Simulation summary

Formula & Space group & System & Theory & Remark & Result \\
\hline
Sc$_6$SnSe$_5$ & C2/m, No. 12 & neutral Se monovacancy (site 1 of 3), 36-atom supercell, elemental reference states & r²SCAN & - & formation energy E$_f$ 4.11 eV \\
Ga$_2$SbS$_4$ & I4/m, No. 87 & (100) surface, 3.6 Å thick film & rev-vdW-DF2 & doubtful: it includes the strain energy of another functional's geometry & surface formation energy 0.49 J/m² \\